Calculated properties

Ni2ZnP in No. 62 by r2SCAN -> nearest neighbours (Ni–P) 2.21 Å, nearest neighbours (Ni–Zn) 2.54 Å
SrPd4Pt in Cmmm by r2SCAN -> nearest neighbours (Pd–Pt) 2.68 Å, nearest neighbours (Sr–Pd) 3.12 Å
La2Pd7In12 in No. 174 by r2SCAN -> nearest neighbours (Pd–In) 2.66 Å, nearest neighbours (La–Pd) 3.40 Å, nearest neighbours (La–In) 3.42 Å
Sc3Pd2CuIn3 in No. 189 by r2SCAN -> nearest neighbours (Cu–In) 2.65 Å, nearest neighbours (Pd–In) 2.82 Å, nearest neighbours (Sc–Pd) 2.88 Å
Ga(SO4)(OH) in No. 15 by r2SCAN -> nearest neighbours (H–O) 0.97 Å, nearest neighbours (S–O) 1.47 Å, nearest neighbours (Ga–O) 1.90 Å
Sr2NpVO6 in No. 14 by r2SCAN -> nearest neighbours (V–O) 1.97 Å, nearest neighbours (Np–O) 2.10 Å, nearest neighbours (Sr–O) 2.54 Å
trilithium tantalate in No. 12 by r2SCAN -> nearest neighbours (Ta–O) 1.94 Å, nearest neighbours (Li–O) 1.98 Å
Y2RhGa in P4/mmm by r2SCAN -> nearest neighbours (Y–Rh) 2.98 Å, nearest neighbours (Y–Ga) 3.08 Å
AcRhTcO6 in No. 149 by r2SCAN -> nearest neighbours (Tc–O) 1.93 Å, nearest neighbours (Rh–O) 2.00 Å, nearest neighbours (Ac–O) 2.54 Å
Sr6Bi2NS in No. 225 by r2SCAN+rVV10 -> nearest neighbours (Sr–N) 2.55 Å, nearest neighbours (Sr–S) 2.86 Å, nearest neighbours (Sr–Bi) 3.83 Å
AuCr3O8 in No. 12 by r2SCAN+U -> nearest neighbours (Cr–O) 1.63 Å, nearest neighbours (Au–O) 1.97 Å
CoRhZnGe in No. 216 by r2SCAN -> nearest neighbours (Co–Ge) 2.55 Å, nearest neighbours (Co–Zn) 2.55 Å, nearest neighbours (Rh–Zn) 2.55 Å
Ti2Ni2In in No. 127 by r2SCAN -> nearest neighbours (Ni–Ni) 2.47 Å, nearest neighbours (Ti–Ni) 2.54 Å, nearest neighbours (Ni–In) 2.74 Å
K2WF7 in No. 15 by r2SCAN+U -> nearest neighbours (W–F) 1.94 Å, nearest neighbours (K–F) 2.63 Å
MgGaAlTe2Se2 in No. 5 by r2SCAN+rVV10 -> nearest neighbours (Al–Se) 2.41 Å, nearest neighbours (Ga–Se) 2.44 Å, nearest neighbours (Mg–Se) 2.60 Å, nearest neighbours (Ga–Te) 2.61 Å
Ti5IrGa2 in No. 139 by r2SCAN -> nearest neighbours (Ti–Ir) 2.70 Å, nearest neighbours (Ti–Ti) 2.70 Å, nearest neighbours (Ti–Ga) 2.72 Å
LaAgZnGa2 in No. 119 by r2SCAN -> nearest neighbours (Ga–Ga) 2.48 Å, nearest neighbours (Ag–Ga) 2.60 Å, nearest neighbours (Zn–Ga) 2.60 Å, nearest neighbours (La–Ga) 3.33 Å
ZrRh5Zn2 in No. 139 by r2SCAN -> nearest neighbours (Rh–Zn) 2.60 Å, nearest neighbours (Rh–Rh) 2.75 Å, nearest neighbours (Zr–Rh) 2.75 Å
SrAg5Ge2 in Immm by r2SCAN -> nearest neighbours (Ag–Ge) 2.56 Å, nearest neighbours (Sr–Ge) 3.24 Å
Ba6Au2TlI3 in No. 12 by r2SCAN+rVV10 -> nearest neighbours (Ba–Au) 3.23 Å, nearest neighbours (Ba–Tl) 3.40 Å, nearest neighbours (Ba–I) 3.58 Å
TeSO4 in No. 15 by r2SCAN+rVV10 -> nearest neighbours (S–O) 1.45 Å, nearest neighbours (Te–O) 1.91 Å
ThCrB4 in No. 55 by r2SCAN -> nearest neighbours (B–B) 1.70 Å, nearest neighbours (Cr–B) 2.32 Å, nearest neighbours (Th–B) 2.72 Å
Ni2PdSe2 in I4/mmm by r2SCAN -> nearest neighbours (Ni–Se) 2.34 Å, nearest neighbours (Pd–Se) 2.53 Å
Cs3PbF6 in No. 14 by r2SCAN -> nearest neighbours (Pb–F) 2.25 Å, nearest neighbours (Cs–F) 2.88 Å
YSc2Hf3N6 in No. 12 by r2SCAN -> nearest neighbours (Hf–N) 2.20 Å, nearest neighbours (Sc–N) 2.30 Å, nearest neighbours (Y–N) 2.36 Å
YPdAl in No. 11 by r2SCAN -> nearest neighbours (Pd–Al) 2.58 Å, nearest neighbours (Y–Pd) 2.78 Å
Ti13Sn3 in Pm by r2SCAN -> nearest neighbours (Ti–Ti) 2.74 Å, nearest neighbours (Ti–Sn) 2.84 Å
La2AsSe in No. 166 by r2SCAN+rVV10 -> nearest neighbours (La–As) 3.03 Å, nearest neighbours (La–Se) 3.10 Å
Sc5PTe5 in No. 12 by r2SCAN+rVV10 -> nearest neighbours (Sc–P) 2.61 Å, nearest neighbours (Sc–Te) 2.84 Å
RaUAs2 in R-3m by r2SCAN+rVV10 -> nearest neighbours (U–As) 2.94 Å, nearest neighbours (Ra–As) 3.42 Å
Ba2Pd3ZnSb4 in No. 115 by r2SCAN+rVV10 -> nearest neighbours (Pd–Sb) 2.70 Å, nearest neighbours (Zn–Sb) 2.76 Å, nearest neighbours (Ba–Sb) 3.58 Å
Cs2KTl3Br6 in No. 12 by r2SCAN+rVV10 -> nearest neighbours (Tl–Br) 3.09 Å, nearest neighbours (K–Br) 3.18 Å, nearest neighbours (Cs–Br) 3.53 Å